Simulation summary

1. HfGe3O8 (space group P-1, #2), P-1 ordered phase, 41% dissimilar pairs: HSE06 relative energy E_rel (reference: P2 ordering) -1.181 meV atom⁻¹